Simulation summary

We ran DFT (PBE) on Ge$_{4}$S$_{2}$SeTe (space group Pm, no. 6) and found that its calculated widest gap near the Fermi level is 0.579 eV and its calculated gap between filled and empty levels is 0.579 eV. We ran DFT-LDA on a neutral C interstitial in Li2RhPtGa4 (space group R-3m) (32-atom cell) and found that its density of states within about 0.4 eV of the Fermi level is 0.304 states/eV per atom. We ran HSE06@PBE on the (100) surface of SnSiO4 (space group Pmn21) (5.9 Å film) and found that its electron affinity is 5.79 eV. When NbMoN$_{2}$(11$\bar{2}$0) (space group P6$_{3}$/mmc, no. 194) (4.4 Å thick film) is calculated with DFT (PBE), the work function is 3.83 eV. When NaLi2Sc3N3Cl3 (space group Cm) is calculated with DFT (PBEsol), the static permittivity is 13.7. We ran PET-OMAD-S+D3(BJ) (machine-learned potential) on BaNCSCl (space group P2$_{1}$/m, no. 11) and found that its energy of formation is -1.21 eV per atom. When a neutral vacancy on the As sublattice in lithium iron arsenide (space group P4/nmm, no. 129) (24-atom host supercell) is calculated with DFT (PBE) (remark: doubtful), the density of states within about 0.4 eV of the Fermi level is 0.539 states/eV per atom, the spin polarisation near the Fermi level is -6.38 %, the net spin moment of the cell is 4.605 μB and the largest spin moment on one atom is 2.031 μB. We ran DFT (PBE) on a (11$\bar{2}$0)-oriented slab of dicalcium nitride (around 9 Å in thickness) and found that its work function is 2.34 eV. We ran DFT (PBE) on Cs$_{4}$Sn$_{3}$PbF$_{12}$ (space group Im$\bar{3}$m, no. 229) and found that its hole mass (harmonic mean over directions) is 0.234 m_e. When Al$_{2}$AsP (space group Cm, no. 8) is calculated with DFT (PBEsol), the volume is 21.7 Å³ per atom. We ran SevenNet-l3i5 (machine-learned potential) on Cd$_{5}$SeTe$_{4}$ (space group R3m, no. 160) (remark: without LO-TO splitting) and found that its top optical phonon is 167 cm⁻¹. When B27 titanium monosilicide is calculated with DFT-LDA, the volume is 14.2 Å³ per atom.